Formula	Symmetry	System	Theory	Remark	Ballistic conductance normalised by that of the bare film for the same transport direction
Ir	Fm-3m	free-standing 1.09 nm thick (110) film, 8 atomic layers, with 9.5 O atoms/nm² adsorbed in an ordered layer on the top face, 300 K, current along [1-10]	RPBE on rescaled r²SCAN geometries	not checked against measurements; for the clean film: a lower magnetic state may have been missed; for the clean film: functionals differ widely on its moments	0.840